Crystal & Space group & Method & Volume [Å³/atom] \\
\hline
HfPd2In & P4/mmm & DFT (PBEsol) & 17.3 \\